Simulation summary

[r2SCAN on HSE06 geometries] Si, substitutional Fe dopant, charge +1, spin 3/2, about Cs symmetry, nucleus: Si with 4 Si at 2.36 to 2.37 Å, 5.98 Å from the atom with the most spin, mean of 2 alike (remark: not fully relaxed; another electronic state than HSE06's; may be spin-contaminated; sensitive to the k-mesh; the isotropic part lacks core polarization): A_iso(²⁹Si) = -0.95 MHz, axial spin-dipolar term b of the ²⁹Si A-tensor (A∥ = a_iso + 2b) = 0.29 MHz
[HSE06] 4H-SiC, F interstitial next to the O interstitial, 4H polytype, charge 0, spin 1/2, about Cs symmetry, nucleus: Si with 1 O at 1.75 Å, 1 F at 1.80 Å and 3 C at 1.89 Å, 2.72 Å from the atom with the most spin (remark: this charge is never the stable one; the isotropic part lacks core polarization): A_iso(²⁹Si) = -39.8 MHz, axial spin-dipolar term b of the ²⁹Si A-tensor (A∥ = a_iso + 2b) = -4.58 MHz
[DD-PBE0 on HSE06 geometries] β-Si3N4, Si-on-N antisite next to a missing N atom, charge +1, spin 1/2, on the N site with 3 Si at a mean 1.73 Å and the N site with 3 Si at a mean 1.74 Å, about C1 symmetry, nucleus: Si with 3 N at 1.73 Å, with the most spin (remark: the isotropic part lacks core polarization): A_iso(²⁹Si) = -437 MHz, axial spin-dipolar term b of the ²⁹Si A-tensor (A∥ = a_iso + 2b) = -34.7 MHz